First-principles data

Crystal	Space group	Case	expt.	Theory	Remark	Result
AuCu3-type PuAl3	-	-	density 6.862 g/cm³ (cubic, form stable above 1483 K, X-ray density)	r2SCAN meta-GGA	-	crystal density 7.00 g cm⁻³; energy above the lowest-energy combination of other phases 20 meV per atom; cohesive energy 3.87 eV/atom; electronic density of states at the Fermi level N(E_F) 0.80 per eV per atom
monoclinic VTe2	-	-	-	r2SCAN+rVV10	-	exfoliation energy normalised by in-plane area 24.0 meV/Å^2; E_exf (no vdW term) 7.23 meV/Å^2
Tl2Mg(CO3)2	R-3	-	-	r2SCAN+rVV10	-	formation energy per atom -1.70 eV/atom
SmNiIr	Imma	-	-	r2SCAN meta-GGA	-	average volume per atom 16.9 Å^3/atom
L12 TiPt3	Pm-3m	(111) surface	-	r2SCAN meta-GGA	on (111), O next to Ti, H to Pt	E_FS(H2O dissociation, adjacent fragments, r²SCAN) -1.36 eV
Bi15AlZr8O40	P1	-	-	r2SCANh	-	calculated energy gap 3.14 eV
CoCN2(10-10) slab	P63/mmc	-	-	r2SCAN meta-GGA	-	γ_surf 0.59 J/m^2
Hf4N3	C2/m	-	-	r2SCAN meta-GGA	-	average volume per atom 13.2 Å^3/atom
Sr3WO6	R-3	(11-20) surface	-	r2SCAN meta-GGA	-	γ_surf 0.87 J/m^2
B4C	Cm	interstitial Co	-	the study of a defect in DD-RSH-CAM (with r2SCAN's lattice and size correction)	-	donor level below the CBM (DD-RSH-CAM) 1.47 eV; defect acceptor ionization energy E_A − E_V from DD-RSH-CAM 3.61 eV; DD-RSH-CAM energy separation between the deepest defect level and the nearer of the VBM and CBM 1.47 eV
cubic GaAs	-	-	hole mass 0.5 m_e (averaged)	HSE06 with spin-orbit coupling where it matters, averaged at 300 K, over all directions	-	direction-averaged hole mass from HSE06 0.38 m0
Ti6VIr5	Cmmm	-	-	r2SCAN meta-GGA	-	shear modulus μ 88 GPa; modulus of elasticity in tension 233 GPa